Computed values

We ran r2SCAN ΔSCF on an O atom (of a hydroxyl; neighbours Ga at 1.92 Å (which has 4 O), Zn at 2.16 Å (5 O); H at 0.975 Å; 0.97 Å from the defect) at interstitial H (charge +1; as a hydroxyl; nearest metals Ga at 2.3 Å, Zn at 2.4 Å, Zn at 2.6 Å, In at 2.8 Å and In at 2.8 Å) in amorphous InGaZnO4 (remark: a learned potential made the glass; includes a lasting rearrangement of the glass; without the cell's charged background, about 0.2 eV higher per unit of positive charge) and found that its O 1s core-level shift (CLS) from the mean O binding energy in the pristine film is 1.11 eV.